| crystal | symmetry | case | method | remark | result |
|---|---|---|---|---|---|
| H-containing amorphous SiOCN (11 at.% H, simulated as Si₄₀O₄₀N₁₈C₁₀H₁₄) | - | one HF molecule | transition-state theory on r2SCAN on r2SCAN+rVV10 geometries | not checked against measurements; the glass is a bond-switching model; may hold only below about 10^0 Pa; for the intact gas, which may also react with the glass; uncertain by an order of magnitude or more; a real film may be far more permeable; in some cells one of the path's saddles is unconfirmed, so the barrier may be too low, or the gas only turns or shifts at the saddle | lg P at 25 °C (permeability P in mol/(m·s·Pa), dilute permeant, median over 5 cells) -13.1 |
| intralayer interstitial N in free-standing monolayer WS₂ (2H phase) | - | - | r2SCAN+rVV10 | the same atoms are lower as another defect; such values missed their lab check | (+/0) thermodynamic transition level above the valence band edge -0.08 eV; (+/0) thermodynamic transition level below the conduction band edge 2.06 eV; defect level ε(+1/0) with respect to the vacuum level -6.04 eV; (0/−) thermodynamic transition level above the valence band edge 1.61 eV; (0/−) thermodynamic transition level below the conduction band edge 0.37 eV; defect level ε(0/-1) with respect to the vacuum level -4.35 eV |
| the reaction Al(Me-amd)(C2H5)2* → Al(Me-amd)(C2H5)* + C2H5* on Al/Ni-terminated NiAl(110) | - | Me-amd: N,N'-dimethylacetamidinate | harmonic transition-state theory on r2SCAN+rVV10//rev-vdW-DF2 | the same calculation in rev-vdW-DF2 missed its lab check on barriers | decadic logarithm of the forward rate coefficient in s⁻¹ at 200 °C 11.2; decadic logarithm of the forward rate coefficient in s⁻¹ at 300 °C 11.6; decadic logarithm of the forward rate coefficient in s⁻¹ at 400 °C 11.9; lg(k_rev/s⁻¹) at 300 °C, site-normalised, unit coverages 9.6; log₁₀ of the surface reaction probability per collision from the gas phase at 300 °C 0.0 |
| the aqueous cleavage of the Ge-H bond of Ge(SiH3)F2-H (a cluster model of SiGe) by F⁻ | - | 3 further explicit waters, etchant at 1 mol/L, associative path | ωB97M-V/SMD//B3LYP-D4 | this method missed its lab check; no saddle was found, so a constrained structure stands in for it; in ωB97M-V/SMD it lies below a neighboring minimum, so is no barrier from that side | ΔG_TS1 relative to the sum of the isolated reactants (Ge–F bond making, T = 25 °C) 30.0 kJ mol⁻¹ |
| the gas-phase dissociation Ge(allyl)Cl3 → GeCl3 + allyl | - | - | r2SCAN-D4//ωB97X-D3(BJ) | not checked against measurements | BDE(0 K) 2.32 eV |
| w-GaN:Gd with Gd at 50% of cation sites | - | fully relaxed, single Ga₂₄Gd₂₄N₄₈ SQS | DFT-LDA | not checked against measurements | kt² 16.5 % |
| pristine Ir(111) | - | O atom (bonded to N, and to Ir of the surface) of intact adsorbed N2O, at a coverage of 0.98/nm² | PBEsol ΔSCF on r2SCAN+rVV10 geometries | not checked against measurements; at best metastable, as a reacted form is lower | ΔEB(O 1s) relative to N-bonded O in N₂O gas with the surface's pre-adsorption work function added -5.55 eV |
| amorphous mixed oxide of indium, gallium and zinc in the atomic proportions 1:1:4 | - | In atom (neighbours O at 2.08, 2.13, 2.15, 2.17 and 2.32 Å; nearest metal Ga at 3.02 Å; 3.09 Å from the defect) at an O vacancy (charge +1; the missing O was bonded to 2 In and 2 Zn; nearest metals In at 1.7 Å, Zn at 2.0 Å, Zn at 2.3 Å, Ga at 3.0 Å and In at 3.1 Å) | r2SCAN meta-GGA | a learned potential made the glass; this form is never the stable one in HSE06 | s-orbital spin population in the atom's PAW sphere 0.002 electrons; p-electron spin moment of the atom within its PAW sphere -0.001 electrons; d-projected spin population within the atomic PAW sphere 0.000 electrons |
| lone In atom on a substrate-free pristine 1T-SnS₂ single layer | - | - | RPBE on r2SCAN+rVV10 geometries | the same calculation in r2SCAN+rVV10 missed its lab check | maximum binding energy over all sites, relative to the free atom (positive = bound) 1.76 eV |
| bare Cu(111) surface | - | tetrakis(tert-butoxo)hafnium adsorbed on a full inhibitor layer of butylphosphonic acid (bound by BuPO3H2 → PC4H10O3* + ½ H2; 5.4 per nm²), less one molecule per cell,, 1.48 nm² of surface per supercell | rev-vdW-DF2//r2SCAN+rVV10 | not checked against measurements; the reference layer relaxed to a lower form | adsorption energy for molecular (undissociated) adsorption, negative if favourable -0.66 eV |
| solid WF6 | - | molecular crystal, space group Pnma, 4 formula units per primitive cell | PBE0-D4//rev-vdW-DF2 | the same calculation in rev-vdW-DF2 missed its lab check on differences between like compounds; melting and decomposition are ignored; the volume may be wrong, to judge by measurements | common logarithm of the equilibrium vapor pressure in Pa at -150 °C -2.9; common logarithm of the equilibrium vapor pressure in Pa at -100 °C 1.8; common logarithm of the equilibrium vapor pressure in Pa at -50 °C 4.4; common logarithm of the equilibrium vapor pressure in Pa at 25 °C 6.6; temperature at which the vapour pressure of the solid reaches 1 Torr 178 K |
| polar orthorhombic (Pca21) HfO2 with Er on 6.25% of the cation sites and compensating vacancies on 1.56% of the O sites | - | (001) film at +2% biaxial strain, one quasi-random Hf30Er2O63 cell, single domain, axis 1 the long one and 3 along the polarization as counted from fluorite | r2SCAN meta-GGA | not checked against measurements | clamped-film piezoelectric coefficient d33,f along the film normal -5.68 pm/V |
| gaseous GeCl3(NEt2)⁻ | - | doublet, anion of: trichloro(diethylamino)germane | ωB97X-D3(BJ) | - | Ge Hirshfeld charge 0.29 e; lowest net atomic charge on Cl from Hirshfeld population analysis -0.34 e; highest q_Hirshfeld among the Cl atoms -0.29 e; sum of Hirshfeld atomic charges over the diethylamido ligand -0.33 e; Hirshfeld atomic spin population of germanium 0.44; min. Hirshfeld spin on one Cl atom 0.09 |
| amorphous-phase In₂O₃ | - | In atom (bonded to 5 O at 2.02 to 2.29 Å), undefected host, quenched structure no. 3 | LAK on r2SCAN geometries | such values missed their lab check, which had only other elements; a learned potential made the glass | indium-115 quadrupolar coupling C_Q 303 MHz |
| diamond cubic silicon | - | substitutional Tc impurity (Tc_Si), charge 0, spin 1/2, about D2d symmetry, nucleus: Si with 4 Si at 2.35 to 2.36 Å, 3.87 Å from the atom with the most spin, mean of 8 alike | DD-PBE0 on HSE06 geometries | - | site spin magnetisation (Voronoi-cell integration) 0.004 electrons |
| HfO2 | P42/nmc | interstitial Cu | r2SCAN meta-GGA | this charge state isn't settled | shortest Cu–O separation, defect charge +3 1.94 Å; shortest Cu–O separation, defect charge +2 1.94 Å; shortest Cu–O separation, defect charge -1 2.03 Å; shortest Cu–O separation, defect charge -2 2.02 Å |
| amorphous C₉₆H₅₄ (a-C:H, [H] = 36 at.%) | - | one N2 molecule, at rest in the lowest-energy site of one cell, centered 2.67 Å from the nearest atom of the pristine glass, shortest contact N–H 2.53 Å | r2SCAN+rVV10 | the glass is a bond-switching model; for the intact gas, which may also react with the glass | harmonic vibrational frequency of the guest's highest mode with the glass atoms frozen 2470 cm⁻¹; 2nd highest guest harmonic frequency in the frozen-host approximation 130 cm⁻¹; harmonic wavenumber ν̃ of the 3rd highest guest mode in a rigid glass matrix 110 cm⁻¹; harmonic vibrational frequency of the guest's 4th highest mode with the glass atoms frozen 90 cm⁻¹; harmonic vibrational frequency of the guest's 5th highest mode with the glass atoms frozen 70 cm⁻¹; harmonic vibrational frequency of the guest's 6th highest mode with the glass atoms frozen 40 cm⁻¹ |
| fragmentation of an isolated Ir(C₂H₄)(CO) molecule into Ir(CO)⁻ and C₂H₄ upon electron attachment | - | - | B2GP-PLYP-D3(BJ)//ωB97X-D3(BJ) | not checked against measurements; includes a large, rough spin-orbit shift | 0 K thermochemical limit for the reaction 0.22 eV |
| amorphous SiO₂ with 4.1 OH/nm² | - | gain peak (mostly the antisymmetric C-H stretch of CH3 bonded to O; the higher in wavenumber of 2 such) in the infrared difference spectrum (after less before, reacting groups only, field normal to the surface, 20 cm-1 line width) of the step O-H* + SiPh(OMe)3 → O-SiPh(OMe)2* + MeOH, computational cell 1.5 nm² in area | r2SCAN+rVV10 | such values missed their lab check in r2SCAN+rVV10; one small patch, and a learned potential made the glass; the product may have lower forms | harmonic vibrational frequency 3108 cm⁻¹ |
| the gas-phase ligand exchange Ni(CH2CHCH2)Cp + AlCl3 → NiCpCl + Al(CH2CHCH2)Cl2 | - | - | PBE0-D3(BJ)//ωB97X-D3(BJ) | not checked against measurements; spin-contaminated | singlet TS enthalpy at 298 K with respect to the isolated reactants (step 1 of 2) -43.3 kJ mol⁻¹ |
| zinc-blende silicon carbide | - | Al on the C site (Al_C), μi = μi(pure element) for every species | HSE06 hybrid DFT | not checked against measurements | formation energy (EF = Eg/2) 7.47 eV; most stable charge state with the Fermi level at midgap 1 e; formation energy E_f of the defect with charge +4 for a Fermi level at the top of the valence band 4.39 eV; formation energy E_f of the defect with charge +3 for a Fermi level at the top of the valence band 4.72 eV; formation energy E_f of the defect with charge +2 for a Fermi level at the top of the valence band 5.45 eV; formation energy E_f of the defect with charge +1 for a Fermi level at the top of the valence band 6.36 eV |
| *SiHF₃ → *SiHF₂ + *F on the Ni/Si-terminated NiSi(111) facet | - | - | harmonic transition-state theory on rev-vdW-DF2 | this method missed its lab check on barriers | decadic logarithm of the forward rate coefficient in s⁻¹ at 200 °C 3.0; decadic logarithm of the forward rate coefficient in s⁻¹ at 300 °C 4.5; decadic logarithm of the forward rate coefficient in s⁻¹ at 400 °C 5.6; lg(k_rev/s⁻¹) at 300 °C, site-normalised, unit coverages -2.6; log₁₀ of the surface reaction probability per collision from the gas phase at 300 °C -8.8 |
| the gas-phase dissociative ionization e⁻ + 4-MeOC6H4NH2 → C7H7O (SMILES COc1cc[c]cc1) + NH2⁺ + 2 e⁻ | - | parent molecule: 4-methoxyaniline | r2SCAN-D4//ωB97X-D3(BJ) | - | 0 K thermochemical limit for the reaction 15.23 eV |
| low-density amorphous InGaZnO₄ (5.24 g/cm³) | - | O atom (bonded to 2 In and 2 Zn; to 1 In and 2 Zn without the defect; 3.11 Å from the defect) at an O vacancy (charge 0; the missing O was bonded to 3 In and 1 Zn; nearest metals In at 1.5 Å, In at 2.0 Å, Zn at 2.8 Å, In at 2.8 Å and In at 3.3 Å) | LAK on r2SCAN geometries | such values missed their lab check; a learned potential made the glass | C_Q(¹⁷O) 1.11 MHz |